DFT results

Sr2NiTeO6 (I4/m, no. 87) by r²SCAN+U => main component Vzz of the EFG tensor at Sr -4.26 ×10²¹ V/m², asymmetry parameter of the electric field gradient at Sr 0.00, magnitude of the Sr quadrupole coupling constant 31.4 MHz, highest pure quadrupole resonance frequency of strontium 5.24 MHz, main component Vzz of the EFG tensor at Ni 1.40 ×10²¹ V/m², asymmetry parameter of the electric field gradient at Ni 0.00
K2VO(P2O7) (P4bm) by r²SCAN+U => band-gap shift per unit pressure 3.3 meV/GPa, theoretical volume deformation potential of the band gap aV -0.14 eV, theoretical slope of the minimum direct gap vs. ln(V/V0) -0.14 eV, logarithmic derivative of the magnetic moment with respect to volume 0.10, B 42.5 GPa
Pt5AuSi (P4/mmm, no. 123) by r²SCAN => shortest Pt–Si distance 2.44 Å, shortest Pt–Au distance 2.77 Å
tilasite (CaMg(AsO4)F) by r²SCAN => mh at 10° to the (100) plane normal 4.2 m_0, b-axis hole mass mh,b 7.1 m_0, effective mass of holes at 10° to the c-axis 9.1 m_0